With PET-OMat-S (machine-learned potential), we obtain for ZrMoN2 (Amm2) (remark: without LO-TO splitting) an ω_max(Γ) of 609 cm⁻¹.